Computed values

NaZnHCl2 (Pmmm), at 15 GPa
functional: HSE06@PBE
theoretical band-gap energy: 3.45 eV